[v2-sregTM] AlB2-type HfB2, Ir dopant on a Hf site, 1 out of 8: density of states within about 0.4 eV of the Fermi level = 0.201 states/eV per atom
[PBEsol] CaLa2BSn (C2/m): density of states within about 0.4 eV of the Fermi level = 0.615 states/eV per atom
[optB88-vdW] MgZr2Al (No. 123), neutral Al antisite on the Mg site, supercell size: 36 atoms: density of states within about 0.4 eV of the Fermi level = 0.730 states/eV per atom
[OFR2] A15 Nb3Ge (Pm-3n), Au substituting for Nb, 1 in 24: density of states within about 0.4 eV of the Fermi level = 0.875 states/eV per atom
[BEEF-vdW] NiAl2O4 (No. 141): density of states within about 0.4 eV of the Fermi level = 0.439 states/eV per atom, spin polarisation near the Fermi level = -99.99 %, largest spin moment on one atom = 1.570 μB
[HSEsol] ScPd7Ga2 (No. 139): density of states within about 0.4 eV of the Fermi level = 0.155 states/eV per atom
[r2SCAN] Mn3PtNi4 (C2/m): density of states within about 0.4 eV of the Fermi level = 0.541 states/eV per atom, spin polarisation near the Fermi level = -37.48 %, largest spin moment on one atom = 3.813 μB
[r2SCAN] Zr2TiN (No. 71): density of states within about 0.4 eV of the Fermi level = 0.680 states/eV per atom